{"formula": "single cobalt adatom on Cu(111) whose surface layer is a quarter Mo", "xc": "transition-state theory on r²SCAN+rVV10 with PBEsol's prefactor", "remark": "not checked against measurements; functionals disagree on its spin; the added element's arrangement is assumed; the prefactor is assumed, and may be tenfold off", "per-path rate constant for adatom exchange with a surface atom at 25 °C [s⁻¹]": 2400, "per-path rate constant for adatom exchange with a surface atom at 100 °C [s⁻¹]": 160000, "per-path rate constant for adatom exchange with a surface atom at 250 °C [s⁻¹]": 1.9e+07, "per-path rate constant for adatom exchange with a surface atom at 400 °C [s⁻¹]": 2.6e+08}
{"formula": "germanium adatom on aluminum (110)", "xc": "transition-state theory on RPBE with r²SCAN+rVV10's prefactor", "remark": "the same calculation in r2SCAN+rVV10 missed its lab check on barriers; the prefactor is assumed, and may be tenfold off", "per-path rate constant for adatom exchange with a surface atom at 25 °C [s⁻¹]": 0.085, "per-path rate constant for adatom exchange with a surface atom at 100 °C [s⁻¹]": 43, "per-path rate constant for adatom exchange with a surface atom at 250 °C [s⁻¹]": 51000, "per-path rate constant for adatom exchange with a surface atom at 400 °C [s⁻¹]": 2.6e+06}